Computed values

r²SCAN with HSE06 band edges gives a sulfur monovacancy in Cu2CdSiSeS3 (space group Cm) (2a site at (0.89, 0, 0.74)) a transition level above valence band (+2/0) of 0.40 eV, a transition level below conduction band (+2/0) of 1.69 eV, a transition level above valence band (0/-1) of 2.03 eV and a transition level below conduction band (0/-1) of 0.06 eV.